Formula	Space group	System	Theory	Result
trigonal RuNi3Pt2	P3m1, #156	on the lattice of RuNi3Cu2	PBEsol	mean distance to the nearest neighbour 2.417 Å; mean distance from the Pt site to its 12 nearest neighbours 2.611 Å
Ba2TiSnS6	P4mm	-2.4% biaxial strain in the (001) plane, other dimensions held	r2SCAN	mean distance to the nearest neighbour 2.500 Å; shortest distance from Ti to its first shell of neighbours 2.200 Å; longest distance from Ti to its first shell of neighbours 2.382 Å
Si5GeSn4	R3m	+1% biaxial strain in the (10-10) plane, other dimensions held	r2SCAN	mean distance to the nearest neighbour 2.465 Å; shortest distance from Sn to its first shell of neighbours 2.590 Å; longest distance from Sn to its first shell of neighbours 2.862 Å
alpha-N	Pa-3, #205	+1.5% shear strain between [001] and [110]	rev-vdW-DF2	mean distance to the nearest neighbour 1.111 Å; shortest distance from N to its first shell of neighbours 1.111 Å; longest distance from N to its first shell of neighbours 1.111 Å
monoclinic Na2SiSe3	P21/c, #14	on the lattice of Ag2SiSe3	HSE06	mean distance to the nearest neighbour 2.422 Å; mean distance from the Na site to its 6 nearest neighbours 2.988 Å
rhombohedral HfZrVSe6	R3, #146	on the lattice of HfZrVS6	rVV10	mean distance to the nearest neighbour 2.564 Å; mean distance from the Se site to its 3 nearest neighbours 2.612 Å
TiSnTeS3	-	2D slab	r2SCAN	mean distance to the nearest neighbour 2.509 Å; height between the outermost atoms 3.268 Å; lattice constant a 3.575 Å; lattice constant b 6.511 Å; mean distance from the Ti site to its 4 nearest neighbours 2.411 Å
Ru3Ni5	Cmmm	on the lattice of Fe3Ni5	PBEsol	mean distance to the nearest neighbour 2.456 Å; mean distance from the Ru site to its 12 nearest neighbours 2.476 Å
orthorhombic MnGaNO	Pca21, #29	on the lattice of ZnGaNO	r2SCAN	mean distance to the nearest neighbour 1.928 Å; mean distance from the Mn site to its 4 nearest neighbours 2.038 Å
rhombohedral Ru4NbC3N2	R-3m, #166	on the lattice of Ti4NbC3N2	r2SCAN	mean distance to the nearest neighbour 2.067 Å; mean distance from the Ru site to its 6 nearest neighbours 2.157 Å
rhombohedral HfZr2Co9	R-3m, #166	+2% biaxial strain in the (0001) plane, other dimensions held	r2SCAN	mean distance to the nearest neighbour 2.468 Å; shortest distance from Hf to its first shell of neighbours 2.783 Å; longest distance from Hf to its first shell of neighbours 3.241 Å
tetragonal Cr5B3	I4/mcm, #140	+1.5% biaxial strain in the (001) plane, other dimensions held	r2SCAN	mean distance to the nearest neighbour 2.097 Å; shortest distance from B to its first shell of neighbours 1.827 Å; longest distance from B to its first shell of neighbours 2.466 Å
trigonal BaAl2V2O8	P-3, #147	on the lattice of BaAl2Zr2O8	r2SCAN	mean distance to the nearest neighbour 1.861 Å; mean distance from the V site to its 4 nearest neighbours 1.805 Å
tetragonal NbCo8	I4/mmm, #139	on the lattice of MnCo8	r2SCAN	mean distance to the nearest neighbour 2.401 Å; mean distance from the Nb site to its 12 nearest neighbours 2.572 Å
hexagonal BaAu2Si	P63/mmc, #194	on the lattice of BaNi2Si	PBEsol	mean distance to the nearest neighbour 2.596 Å; mean distance from the Au site to its 6 nearest neighbours 2.615 Å
Ir3Zn2	R-3m	on the lattice of Ir3Cu2	r2SCAN	mean distance to the nearest neighbour 2.629 Å; mean distance from the Zn site to its 12 nearest neighbours 2.660 Å